Calculated properties

Mo3Ag in Cmmm, (010) surface, 8.7 Å film; r2SCAN meta-GGA; DOS within ~0.2 eV of EF 0.778 states/eV per atom
Sc8Cd3Ag in C2/m; r2SCAN-L (remark: doubtful: it includes the strain energy of another functional's geometry); formation energy per atom -0.14 eV per atom
Zr₂ScMgC in P4/mmm, no. 123, nitrogen substitutional on carbon, 1-in-6 replacement; r2SCAN meta-GGA; DOS within ~0.4 eV of EF 0.549 states/eV per atom
In5N2PAs2 in Imm2, neutral N vacancy, 30-atom cell; r2SCAN meta-GGA; DOS within ~0.4 eV of EF 0.139 states/eV per atom
Zn₂Au₂LaBa in P3̄m1, no. 164; DFT (PBEsol); formation energy per atom -0.58 eV per atom
AmOBr in P4/nmm, neutral Am vacancy, 24-atom cell; LDA+U (remark: doubtful); DOS within ~0.4 eV of EF 0.652 states/eV per atom; DOS spin polarization near EF 92.02 %
HgZnTe2 in P3m1, Cl substituting for Te (next to 4 Hg), 1 in 16; r2SCAN meta-GGA; cell parameter a 4.471 Å; cell parameter along the c axis 14.90 Å; ⟨d⟩ from the doped site to its 4 NNs 2.990 Å; lattice volume change on a per-atom basis 0.801 %
IrFe₂ in Cmcm, no. 63, (001) surface plane, film thickness 4.0 Å; DFT (PBEsol) (remark: not the ground state); DOS spin polarization near EF -20.55 %
TiCdNa₂O₄ in I4̄, no. 82, (100) surface plane, film thickness 7.6 Å; DFT-LDA; CBM depth below vacuum 4.00 eV
Ti₅C₄O in Immm, no. 71, (001) surface plane, film thickness 15.2 Å; DFT-LDA (remark: doubtful: it includes the strain energy of another functional's geometry); surface energy σ 3.89 J/m²
GaAgSeSO₈ in Cm, no. 8; HSE06 hybrid DFT; hole effective mass mh* harmonically averaged over directions 3.312 mₑ
W₂SrBaO₈ in I4̄m2, no. 119, (100) surface plane, film thickness 7.8 Å; r2SCAN+rVV10 (remark: doubtful: it includes the strain energy of another functional's geometry); surface energy σ 0.42 J/m²
Sc6SnGeN in F-43m; SCAN (remark: doubtful: it includes the strain energy of another functional's geometry); enthalpy of mixing ΔH_mix from the Fm3̄m end members Sc₆Sn₂N and Sc₆Ge₂N 9.593 meV/atom
CsIBr in Cm, no. 8; HSE06 hybrid DFT; formation energy per atom -1.32 eV per atom
LaIr4B4 in P42/n, Al substituting for B, 1 in 16; DFT (PBEsol); ΔE_sub 0.72 eV
Zr₂S in P3̄m1, no. 164; r2SCAN+SOC; DOS within ~0.2 eV of EF 0.354 states/eV per atom; mean magnitude of the group velocity on the Fermi surface 3.884 10⁵ m/s
Al₆In₂P₅As₃ in P3m1, no. 156, neutral indium antisite on the phosphorus site (site 5 of 5), supercell size: 48 atoms; r2SCAN meta-GGA (remark: doubtful: the moment doesn't fit the electron count, so bands are partly filled on this k-mesh); total spin moment ms of the cell 1.75 μ_B; maximum local spin moment 0.245 μ_B
Au₄RhMg₂ in I4/mmm, no. 139, neutral gold antisite on the magnesium site, supercell size: 28 atoms; DFT (PBEsol); DOS within ~0.4 eV of EF 0.391 states/eV per atom
SbSe₂ in P3̄m1, no. 164, 2D sheet, N = 2 layers; rVV10; cleaving energy 0.51 J/m²
Al₃ScC₃ in P6₃/mmc, no. 194, hafnium substitutional on scandium, 1-in-6 replacement; r2SCAN meta-GGA; cell parameter a 3.344 Å; cell parameter along the c axis 16.70 Å; ⟨d⟩ from the doped site to its 6 NNs 2.391 Å; lattice volume change on a per-atom basis -0.239 %
AuAg2Sn in P4/mmm, neutral Au-on-Ag antisite, 32-atom cell; DFT (PBEsol); DOS within ~0.4 eV of EF 0.311 states/eV per atom
PtRh₅ in P4/mmm, no. 123, (110) surface plane, film thickness 7.6 Å; r2SCAN meta-GGA; calculated band gap Eg 0.00 eV
RbCsI₂Cl₁₂ in R3̄m, no. 166; AM05; vt (polycrystal) 0.928 km/s; θD^el 96.90 K
TiClI₂ in Ama2, no. 40; rMS-RPBEl (remark: doubtful: the cell's symmetry or starting geometry may have kept it from a lower structure); DOS within ~0.4 eV of EF 0.452 states/eV per atom; DOS spin polarization near EF 93.93 %; maximum local spin moment 0.915 μ_B